Formula; Symmetry; Theory; Bulk modulus B [GPa]; experiment
triclinic La3TaO7; P-1; r2SCAN; 148; -
tetragonal Sc2TiGa9; P4/mmm; r2SCAN; 89; -
tetragonal Mg2ZrFeRh4; P4/mmm; r2SCAN; 167; -
triclinic C7H4FeN3O2S2; P-1; r2SCAN+rVV10; 13; -
orthorhombic BaCuV2O7; Pnma; r2SCAN; 83; -
HoMn2O5; Pbam; r2SCAN+U; 180; -
BaSr3Zn2; P4mm; r2SCAN; 18; -
monoclinic La8P4S3; C2/m; r2SCAN+rVV10; 73; -
monoclinic YWB3; P21/m; r2SCAN; 218; -
monoclinic Y2Sc3Ni2; C2/m; r2SCAN; 59; -
monoclinic SrTaO2N (strontium tantalum oxynitride); Cc; r2SCAN; 163; -
γ-Ni31Si12; -; r2SCAN; 223; -
tetragonal WO3 (tungstic oxide); P4/nmm; r2SCAN; 166; WO3 (P21/c): bulk modulus 27 GPa
orthorhombic YScPt4Si2; Amm2; r2SCAN; 177; -
Ca2RhNbO6; P21/c; r2SCAN; 186; -
tetragonal BeCdGe2P4; I-4; r2SCAN; 82; -
tetragonal BaPd3P; P4/nmm; r2SCAN; 99; -
orthorhombic Hf2ZrSi; Cmcm; r2SCAN; 126; -
monoclinic Y2Zr2N3; C2/m; r2SCAN; 159; -
Pd4Au4In; I4/mmm; r2SCAN; 158; -
scheelite-type praseodymium orthoarsenate; -; r2SCAN; 145; -
Y2MgPt2; Immm; r2SCAN; 103; -
orthorhombic KCuHfF7; Cmcm; r2SCAN; 60; -
triclinic C14H28CoN2O16P4; P-1; r2SCAN+rVV10; 18; -